Calculated properties

Si(100)(2×1)-F, one F atop each dimer atom, etch step Br(g) → Br (on its neighbour Si), with the surface's Si-Si parted (the first reaction of Br• near the Si-Si dimer bond of (*Si)2(*SiF)SiF), 1.18 nm² cell by HSE06-D3(BJ)//r²SCAN+rVV10 (remark: not checked against measurements; the path was followed in a higher electronic state; without the halogen atom's spin-orbit coupling) -> reaction energy from the separated reactants to the product -1.24 eV
the reaction Hf(NH2)CpCl* → Hf(NH2)Cl* + (Cp)* on Hf/N-terminated HfN(100) by RPBE//rev-vdW-DF2 (remark: this method puts whole depositions too far uphill) -> reaction energy with each species adsorbed separately 0.59 eV